Q: What does HSE06@PBE give for MgCd₃Te₄ (Amm2)?
A: The computed bandgap is 1.63 eV.

Q: What does HSE06@PBE give for SbPN₂Cl₄ (Cm) (on the lattice of BiPN2Cl4)?
A: The computed minimum direct energy gap is 3.898 eV.

Task: estimate the GGA-PBE result for rock-salt YN (remark: without LO-TO splitting).
Answer: top zone-centre optical mode 175 cm-1

Q: What does r²SCAN give for Mo₂RhPt (Pmm2) (-0.8% biaxial strain in the (100) plane)?
A: The DOS near EF (about ±0.2 eV) is 0.800 states/eV per atom.